According to r2SCAN+rVV10, a surface Cu atom (bonded to 9 Cu, and to Si and I of the adsorbate; level with the adsorbate-free surface's top heavy atom) beside reacted SiH2I2 (split into H2ISi (on Cu) and I (on Cu)) on adsorbate-free Cu(111) (coverage 1.14 per nm²) (remark: other products may be lower) has a lower end of the Cu–Cu bond-length range of 2.49 angstrom, a largest bond length d(Cu–Cu) of 2.56 angstrom, a substrate–adsorbate bond distance d(Cu–Si) of 2.38 angstrom and a substrate–adsorbate bond distance d(Cu–I) of 2.75 angstrom.